| Compound | Symmetry | Case | Method | Result |
|---|---|---|---|---|
| nickel monoselenide | - | freestanding sheet | SevenNet-l3i5 (machine-learned potential) | lowest optical-branch frequency at the BZ center (negative for an imaginary mode) 66.23 1/cm |
| S2Se2SnZr | Cm | (100) biaxial strain, ε = +1.2% | PBE+D3(BJ) | elastic strain energy 2.073 meV per atom; average in-plane stress (tensile positive) 1.273 GPa |